{"compound": "α-cristobalite SiO2(101) surface with 4.9 single silanol groups per nm²", "system": "F atom (bonded to Si; accepting an H bond from O; one of 2 alike) of intact adsorbed SiF2, coverage 0.61 per nm²", "method": "PBEsol ΔSCF on r2SCAN+rVV10 geometries", "remark": "its lab check passed, but had no case like this; at best metastable, as a reacted form is lower", "binding energy Eb of the fluorine 1s level with respect to the vacuum level of the surface without adsorbates (calibrated to one measured line) [eV]": 691.71}
{"compound": "AlCl3 on an amorphous HfO2 film surface with [OH] = 6.7 nm⁻²", "system": "coverage 0.84 per nm², intact", "method": "r2SCAN+rVV10", "remark": "one small patch, and a learned potential made the glass; a bond of the surface opens", "net Bader charge of the adsorbate [e]": 0.02, "vacuum energy level shift on adsorption [eV]": 0.70}